- Ta4NiH5 (space group No. 57): r2SCAN cell volume per atom 9.4 Å3/atom
- Mg8GeSi3O16 (space group No. 115): r2SCAN G 123 GPa, Young modulus 303 GPa
- Au2RuTe3 (space group No. 15): r2SCAN+rVV10 calculated density 10.78 g/cc, energy relative to competing phases 67 meV atom⁻¹, cohesive energy per atom 3.81 eV per atom, total DOS at the Fermi energy 0.20 per eV per atom
- Mg4VO5 (space group R-3m): r2SCAN calculated density 4.04 g/cc, energy relative to competing phases 7 meV atom⁻¹, cohesive energy per atom 5.40 eV per atom
- BaAcMgNbO6 (space group No. 216): r2SCAN bulk modulus 151 GPa
- Cs6Ti7Te14(02-21) surface (space group No. 148): r2SCAN work function Φ 3.11 eV
- CoF4 (space group No. 14): r2SCAN+U (remark: the magnetic order is undecided) largest atom-resolved magnetic moment 2.29 μ_B, magnetisation μ0M 0.00 T, energy by which FM order is favored over the best competing order 0.0 meV per magnetic atom
- ZnGeC (space group No. 1): r2SCAN cell volume per atom 16.4 Å3/atom
- Mn3SiSe5 (space group I-4m2): r2SCAN+rVV10 heat of formation -0.55 eV per atom
- CuAgBi (space group No. 2), non-spin-polarized: r2SCAN+rVV10 calculated density 9.87 g/cc, cohesive energy per atom 3.25 eV per atom, total DOS at the Fermi energy 0.25 per eV per atom
- GaRuO3 (space group No. 2), non-spin-polarized: r2SCAN computed lowest direct bandgap 0.49 eV
- MgSO3·5H2O (space group No. 1): HSE06 computed VBM–CBM gap 6.20 eV
- P2Se3 (space group C2/c), no spin: r2SCAN+rVV10 cell volume per atom 26.7 Å3/atom
- Ti4GaB6(010) surface (space group No. 65): PBEsol work function Φ 4.08 eV
- MnFe (space group Pmmn), (001) surface: r2SCAN surface formation energy 2.30 J/m2
- ZrNb3Fe8 (space group P3m1), (01-11) surface: r2SCAN surface formation energy 2.64 J/m2
- CaFeRuO4 (space group No. 62): r2SCAN+U calculated density 5.73 g/cc, energy relative to competing phases 74 meV atom⁻¹
- Cs5GeO3(NH)(NH2) (space group No. 12): HSE06 computed lowest direct bandgap 3.04 eV
- In2RuVO8 (space group P2/c): r2SCAN bulk modulus 189 GPa
- LaYMgO4 (space group No. 63): r2SCAN heat of formation -3.42 eV per atom
- ScBrCl(0001) surface (space group No. 186): r2SCAN+rVV10 surface formation energy 0.12 J/m2
- CoInTeO5 (space group No. 14): r2SCAN+U+rVV10 heat of formation -1.36 eV per atom
- Ta2W2C3 (space group R-3m): r2SCAN net magnetization 0.00 μB per atom
- RaZrO3 (space group No. 221): r2SCAN calculated density 7.93 g/cc, energy relative to competing phases -53 meV atom⁻¹, cohesive energy per atom 6.65 eV per atom
- FePd2Cd (space group P4/mmm): r2SCAN calculated density 10.19 g/cc, energy relative to competing phases 109 meV atom⁻¹, cohesive energy per atom 3.67 eV per atom, total DOS at the Fermi energy 0.56 per eV per atom
- CaMn3Tc4O12 (space group No. 204): r2SCAN+U energy gain ΔE of the lowest spin order identified, collinear or noncollinear, vs. the candidate's own order 8.7 meV per magnetic atom, energy lowering due to spin noncollinearity with the structure frozen 10.0 meV per magnetic atom, angle between the closest noncollinear magnetic moments 114 degrees, energy gain of noncollinear order over the lowest collinear state 8.7 meV per magnetic atom, E(lowest coplanar or collinear) − E(noncoplanar) 0.0 meV per magnetic atom, energy gain of the most stable spin configuration, collinear or otherwise, over ferromagnetic alignment 177 meV per magnetic atom
- Ca3TbAlTi3O12 (space group Ibca), (011) surface: r2SCAN (remark: perhaps lowered by a distortion) surface formation energy 1.43 J/m2
- NaMoAsS (space group R3m): HSE06 computed VBM–CBM gap 1.49 eV
- Sc24Ru12Cd5Zn7 (space group P4mm): r2SCAN+rVV10 calculated density 6.43 g/cc, energy relative to competing phases 25 meV atom⁻¹, cohesive energy per atom 4.69 eV per atom, total DOS at the Fermi energy 0.54 per eV per atom
- K2MoCrAs2 (space group No. 174): r2SCAN calculated density 3.72 g/cc, energy relative to competing phases 114 meV atom⁻¹, cohesive energy per atom 3.10 eV per atom, total DOS at the Fermi energy 0.15 per eV per atom
- Cu2Mg2O3 (space group No. 6): r2SCAN cell volume per atom 10.0 Å3/atom
- aragonite CaCO3 (space group Pnma), (102) surface: r2SCAN ionization potential (IP) 5.88 eV